Calculated properties

formula & symmetry & case & theory & remark & result \\
\hline
Si & - & oxygen on a lattice site, M_tot = 0 μ_B at q = 0, M_tot = 1 μ_B at q = -1 & HSE06 & it has rearranged away from the named sites; such values missed their lab check & emission FWHM at 0 K for hole capture in charge state -1 0.10 eV \\
reaction Rh(cod)(Cp)* → Rh(Cp)* + cod* on Rh(211) precovered with 7.3 CO per nm² & - & 1.78 nm² cell, cod: 1,5-cyclooctadiene & rev-vdW-DF2 & this method missed its lab check on clean surfaces' barriers; the barrier may be far too high, as the path may not begin at the reactant's lowest pose; DFT didn't follow the whole path; the clean surface's value is doubtful & transition-state energy relative to that on the clean surface, both referenced to the gas phase 1.84 eV \\
TiBr4 adsorbed on Al-terminated γ-TiAl(110) precovered with 6.6 C2H5 per nm² & - & 1.37 nm² cell & optB88-vdW//rev-vdW-DF2 & the same calculation in rev-vdW-DF2 missed its lab check on clean surfaces; the surface itself rearranges; the program warned about an electronic state; may include a further rebuilding of the surface; it binds differently on the clean surface & E_ads − E_ads(clean surface), positive if weaker 1.63 eV \\
amorphous-phase SiO2, θ(F) = 4.1 nm⁻² & - & ligand transfer F* + In(CH3)3 → CH3* + InF(CH3)2, which hands CH3 to a top Si atom (originally bonded to 3 O and 1 F), 1.45 nm^2 surface supercell & RPBE//r²SCAN+rVV10 & r2SCAN+rVV10 missed its lab check on barriers; one patch of a glass that a learned potential made; the surface is metastable, as it has a lower form & Ea from the adsorbed state 1.18 eV; transition-state energy relative to the separated reactants 1.50 eV; barrier for the reverse step, starting from the adsorbed products 1.18 eV; overall barrier including desorption (largest rise from any state to a later one) 1.50 eV \\
Ta2N & #164 & freestanding 2.94 nm (0001) film, 18 atomic planes, Ta termination top and bottom, bulk-truncated d12(Ta–N) = 1.26 Å, 300 K, I ∥ [11-20] & PBEsol + non-self-consistent spin-orbit coupling on rescaled r²SCAN geometries & not checked against measurements & conductance per unit width in the ballistic limit 20.2 G₀/nm; ballistic conductance per unit area 0.535 ×10¹⁵ S/m²; ballistic G/A as a fraction of the bulk value 0.816; σ/σ_bulk in the constant relaxation time approximation with τ = τ_bulk 0.607 \\
GaN & - & defect pair of an iron atom occupying a gallium lattice site and a silicon atom occupying a gallium lattice site, charge +1, spin 5/2, about C1 symmetry, nucleus: Ga with 4 N at 1.94 to 1.96 Å, 3.2 Å from the atom with the most spin & PBEsol on HSE06 geometries & - & Voronoi atomic spin population ρ 0.014 electrons \\
a-In-Ga-O (cation ratio In:Ga = 2:1) & - & O atom (bonded to 4 In; 3.34 Å from the defect) at an O vacancy (charge 0; the missing O was bonded to 3 In; nearest metals In at 1.6 Å, In at 1.9 Å, In at 2.3 Å, In at 3.3 Å and In at 3.5 Å) & r2SCAN & not checked against measurements; a learned potential made the glass; with the core hole its sign may differ & O 1s XPS binding energy shift (initial-state approximation) referenced to the mean of all O sites in the defect-free film -0.06 eV; initial-state O 1s core-level binding energy shift relative to the same atom in the defect-free structure 0.04 eV \\
S occupying a lattice site of Si with additional H near the interface between a film of SiO2 and its Si(001) substrate & - & depth in Si = 4.0 Å, relative to interface 1 & r2SCAN & one site in one model; not checked against measurements & defect binding energy (positive if binding is favorable) relative to H_i placed 7.1 Å inside the Si, with the Fermi energy at the VBM of Si 1.61 eV; binding energy EB (reference: H interstitial 7.1 Å into the Si, EF = (EC + EV)/2 in Si, positive means bound) 1.99 eV; Eb (relative to H_i at 7.1 Å depth in Si, EF = EC of Si, positive if bound) 1.92 eV \\
4H-SiC(000-1) passivated with hydrogen except at the sites involved & - & reaction F* + H* → HF(g) (recombinative desorption) at two neighbouring top atoms (C-F and C-H), slab area 0.98 nm² per cell & HSE06-D3(BJ)//r²SCAN+rVV10 with a ωB97M-V cluster correction & r2SCAN+rVV10 missed its lab check on barriers; a spin crossing wasn't calculated; its electronic state is in doubt & activation energy Ea 3.49 eV; overall energy barrier including desorption (largest rise from any state to a subsequent one) 3.49 eV \\
amorphous In-Zn oxide (In:Zn = 1:2) & - & O atom (bonded to 2 In and 1 Zn; 2.80 Å from the defect) at interstitial H (charge -1; as H on metal; nearest metals Zn at 1.6 Å, Zn at 1.7 Å, In at 2.8 Å, Zn at 2.8 Å and Zn at 3.3 Å) & r2SCAN & such values missed their lab check; a learned potential made the glass; usually not the lowest form at this charge & ¹⁷O quadrupolar coupling constant C_Q 5.28 MHz; electric-field-gradient (EFG) asymmetry η 0.38 \\
the reaction Al(C2H5)2* + RuCl4* → Al(C2H5)2Cl* + RuCl3* on Al/Ru-terminated RuAl(110) & - & - & rev-vdW-DF2 & this method missed its lab check & energy barrier measured from the isolated adsorbed reactants 0.51 eV \\
a-Ga-Zn-O (cation ratio Ga:Zn = 5:1) & - & Zn atom (bonded to 5 O; to 4 O without the defect; 2.45 Å from the defect) at interstitial H (charge -1; as a hydroxyl; nearest metals Zn at 2.5 Å, Ga at 2.5 Å, Ga at 2.5 Å, Ga at 2.6 Å and Ga at 2.8 Å) & r2SCAN & not checked against measurements; a learned potential made the glass; metals trap two of the electrons; includes a lasting rearrangement of the glass; without the cell's charged background, about 0.2 eV higher per unit of positive charge; with the core hole its sign may differ & Zn 1s XPS binding energy shift (initial-state approximation) referenced to the mean of all Zn sites in the defect-free film -0.32 eV; initial-state Zn 1s core-level binding energy shift relative to the same atom in the defect-free structure -0.71 eV \\
fluorinated monoclinic ZrO2(001) surface bearing 7.5 bridging F/nm², after 5.6 O/nm² were each substituted by 2 F & - & reaction O(surface) + 2 HF(g) → 2 F(surface) + H2O(g), 1.07 nm^2 surface supercell & RPA@PBEsol//r²SCAN+rVV10 & not checked against measurements & mean differential reaction energy over the range from zero to this coverage -1.25 eV \\
transition state of the gas-phase oxidative addition Rh(C2H4)(acac) + H2S → RhH(C2H4)(acac)(SH) & - & singlet path; acac: acetylacetonate & ωB97X-D3(BJ) & - & length of the S-H bond being cleaved 1.86 Å; Mayer bond order (MBO) of the S–H bond being broken 0.29; Rh-S distance (forming bond) 2.29 Å; Mayer bond order (MBO) of the Rh–S bond being formed 0.87; Rh-H distance (forming bond) 1.53 Å; Mayer bond order (MBO) of the Rh–H bond being formed 0.70 \\
1T-PtSe2-monolayer-supported Sb4 cluster & - & unreacted with the surface & HSE06+D3(BJ)//r²SCAN+rVV10 & the same calculation in r2SCAN+rVV10 missed its lab check & E(heaped or upright) − E(flat-lying) -1.36 eV \\
cubic BAs & #216 & defect pair of a silicon atom occupying a boron lattice site and a hydrogen interstitial defect, lowest-energy configuration for each charge state & HSE06 & not checked against measurements & algebraically smallest eigenvalue of Pij, the elastic dipole tensor, in the 0 charge state (positive if the crystal expands) 8.6 eV; median of the three elastic dipole tensor eigenvalues for the defect with charge 0 (positive when the crystal tends to expand) 17.3 eV; largest principal value of the elastic dipole tensor in charge state 0 (positive for lattice expansion) 17.3 eV \\